- monoclinic NiFe2(PO4)2 (P21/c), T = 300 K: r²SCAN+U median free path (heat carriers) 36 nm, median speed (heat carriers) 3.1 km/s, median lifetime (heat carriers) 9.7 ps
- CaGaO(BO3) (Ccc2): r2SCAN rms displacement along one axis at 298 K (Ca) 0.090 Å, rms displacement along one axis at 298 K (Ga) 0.083 Å, rms displacement along one axis at 298 K (B) 0.091 Å, rms displacement along one axis at 298 K (O) 0.106 Å
- Ca2Bi10O17 (P1): r²SCAN and r²SCAN+rVV10 electronic permittivity 5.40, ionic permittivity 29.1, refractive index 2.32, birefringence 0.206, reflectance below the gap 0.159, electronic polarisability 68.7 Å³ per formula unit
- BaMg4Ge3 (P4/mmm): r2SCAN mean on site force constant (Ba) 65 N/m, mean on site force constant (Mg) 71 N/m, mean on site force constant (Ge) 97 N/m
- monoclinic ZnIn2Te2Se2 (C2): r2SCAN refractive indices for light polarised (along b) 2.758, refractive indices for light polarised (at θ = 1° from z and φ = 180° from x) 2.765, refractive indices for light polarised (at θ = 89° from z and φ = 0° from x) 2.904
- BiSc3S6 (P21/m), at 300 K: r2SCAN median speed (heat carriers along the worst direction) 1.3 km/s, median lifetime (heat carriers along the worst direction) 8.6 ps
- Zr3Ni4Bi2Sb2 (I-42m): r2SCAN (remark: signs depend on the cell's orientation) piezoelectric stress coefficient (e14) -0.10 C/m², piezoelectric stress coefficient (e36) -0.08 C/m²
- orthorhombic BaTa6O16 (Amm2): r2SCAN mean electronic permittivity 5.04